Calculated properties

## TaMoS4 (space group #187), Nb-for-Ta substitution, 1 in 4
PET-OMat-S (machine-learned potential) results
remark: doubtful: it includes the strain energy of another functional's geometry
substitution energy: 0.12 eV

## Ge3Si3N8 (space group #174), Sb-for-Si substitution, 1 in 6
SCAN results
remark: doubtful: it includes the strain energy of another functional's geometry
substitution energy: 6.76 eV